Computed values

| crystal | system | functional | principal ¹³C hyperfine value (smallest in size) [MHz] | principal ¹³C hyperfine value (middle in size) [MHz] | principal ¹³C hyperfine value (largest in size) [MHz] | core-polarization part of the isotropic ¹³C hyperfine coupling [MHz] |
|---|---|---|---|---|---|---|
| diamond (carbon) | (S(C)–S(C)) defect complex, charge +1, spin 1/2, about C2h symmetry, nucleus: C with 4 C at 1.53 to 1.57 Å, 2.55 Å from the atom with the most spin, mean of 4 alike | DFT-HSE06 | 5.55 | 5.95 | 7.86 | 0.58 |